formula  case  method  r(Ir···C) of the scissile bond in the transition structure [Å]  transition-state imaginary-mode wavenumber with immobile slab atoms, sign dropped [1/cm]  net Bader charge of the adsorbate at the transition state [e]  zero-point energy correction to the forward activation energy [eV]
reaction Ir(hfac)(CO)2* → Ir(hfac)(CO)* + CO* on Ir(111) precovered with 5.6 CO per nm²  1.61 nm² cell, hfac: hexafluoroacetylacetonate  rev-vdW-DF2  2.83  127  -0.64  -0.01